Computed values

Q: What does HSE06+D3(BJ) give for WVS3Te [P3m1]?
A: The calculated band gap E<sub>g</sub> is 0.00 eV.

Task: estimate the DFT (PBEsol) result for orthorhombic In<sub>4</sub>AlP<sub>3</sub>Sb<sub>2</sub> [Imm2] (remark: without LO-TO splitting).
Answer: highest phonon wavenumber at q = 0 (without LO–TO splitting) 356 cm⁻¹

Task: estimate the HSE06 hybrid DFT result for trigonal LaYCN<sub>2</sub>O<sub>2</sub> [P3m1] (under an applied pressure of 5 GPa).
Answer: atomic volume 14.6 Å^3/atom

Task: estimate the PBEsol+DMFT result for monoclinic TiTa [P2<sub>1</sub>/m].
Answer: largest paramagnetic-state d-shell local moment at long times 0.218 μ_B, max. d-shell μ<sub>inst</sub> 1.639 μ_B and mass enhancement m*/m 1.140

Task: estimate the WC result for cubic LiAgIn<sub>2</sub> [Fm-3m].
Answer: density of electronic states g(E) within roughly 0.2 eV on either side of the Fermi level 0.297 states/eV per atom and mean Fermi speed 12.47 10⁵ m/s

Task: estimate the DFT-LDA result for TaWV2S8 [Pmm2] (+1.6% biaxial strain in the (010) plane).
Answer: net spin moment 0.00 μB/atom

Q: What does evGW@r2SCAN give for orthorhombic OsTeSe [Pmn2<sub>1</sub>]?
A: The calculated minimum direct band gap is 1.043 eV.

Q: What does HSE06 hybrid DFT give for monoclinic Be<sub>2</sub>Si<sub>2</sub>P<sub>3</sub>Sb [C2]?
A: The polycrystalline transverse sound velocity is 4.525 km/s and the Debye temperature Θ<sub>D</sub> from the average sound velocity is 564.7 K.